{"compound": "V3WSi2", "space_group": "Fmm2", "method": "LDA", "remark": "doubtful: it includes the strain energy of another functional's geometry", "heat of formation [eV/atom]": -0.39}
{"compound": "AlCTi₂Y", "space_group": "P4/mmm", "method": "HSE06", "density of states N(E) averaged over approximately E_F ± 0.4 eV [states/eV per atom]": 0.540}
{"compound": "Nb10GaGe", "space_group": "C2/m", "method": "PBEsol", "bulk modulus [GPa]": 181}
{"compound": "GeLi₂Se₃", "space_group": "Cc", "method": "MACE-MPA-0 (machine-learned potential)", "heat of formation [eV/atom]": -0.80}
{"compound": "FeCo2In3Ga", "space_group": "C2/m", "method": "r2SCAN", "remark": "doubtful", "volume [A^3/atom]": 16.5}
{"compound": "CsWBr6", "space_group": "R-3m", "system": "+1.5% biaxial strain in the (0001) plane", "method": "LDA", "lowest optical phonon frequency at Γ (imaginary shown as negative) [1/cm]": -33.99}
{"compound": "ScIn2SbTe6", "space_group": "Pm", "method": "rVV10", "lowest optical phonon frequency at Γ (imaginary shown as negative) [1/cm]": 20.41}
{"compound": "N₂NbV", "space_group": "Pmm2", "system": "(3+3) SL", "method": "PBEsol", "remark": "doubtful", "electron-phonon interaction constant lambda": 0.115, "electron mean free path (EMFP) at 300 K [nm]": 17.49}